First-principles data

Within HSE06, the (11-20) surface of KScO2 (P63/mmc) (8.0 Å film) is found to have a calculated energy gap of 3.3 eV.
Within PBEsol, a V_{Na}^0 center (site 2 of 2) in monoclinic NaYO2 (C2/c) (32-atom supercell, referenced to the pure elements) is found to have a ΔEf of 3.9 eV.
Cr substituting for Mo (next to 4 Mo and 4 Nb) in Nb2WMo4 (R3m) (1 in 16) was studied in PBEsol, where its D(E) averaged from about 0.4 eV below to about 0.4 eV above EF equals 0.526 states/eV per atom.
A V_{Cu}^0 center in orthorhombic AuCuAl (Ama2) (36 atoms per supercell) was studied in PBEsol, where its D(E) averaged from about 0.4 eV below to about 0.4 eV above EF equals 0.270 states/eV per atom.
A Pd_{Fe}^0 center in orthorhombic Fe4PtPd3 (Cmmm) (32-atom supercell, referenced to the pure elements) was studied in PET-OMat-S (machine-learned potential), where its ΔEf equals 0.0 eV.
rhombohedral La8GeSe4S3 (R-3m) was studied in r²SCAN+D3(BJ), where its D(E) averaged from about 0.4 eV below to about 0.4 eV above EF equals 0.479 states/eV per atom.
Within vdW-DF2, an As_{Ge} center (next to 2 Ge and 2 Si) in orthorhombic GeSi2 (Fmmm) (substitution level 1/12) (remark: doubtful: it includes the strain energy of another functional's geometry) is found to have a substitution energy of 0.4 eV.
Within HSE06, rhombohedral Ni2CuAl2 (R3m) (remark: doubtful: it includes the strain energy of another functional's geometry) is found to have a ΔEf of -0.3 eV per atom.